Calculated properties

With r²SCAN with HSE06 band edges, we obtain for Sn on Sb's site in Zr2Pt2GaSb (I-42d) a transition level ε(0/-1) measured from the VBM of 0.04 eV and a transition level ε(0/-1) measured down from the CBM of 1.36 eV. Calculations on the (010) surface of RbNaTiO3 (C2/c) (ending in Rb over O, from the bulk band edges) with DFT-HSE06 yield an E_vac − E_CBM of -1.02 eV.